Calculated properties

When ordered Sc0.375In0.375Al0.125Ga0.125N [P2/m, #10] is calculated with HSE06 (remark: doubtful: it includes the strain energy of another functional's geometry), the enthalpy of mixing ΔH_mix from the P2/m end members Sc3In3Ga2N8 and Sc3In3Al2N8 is 0.135 meV/atom.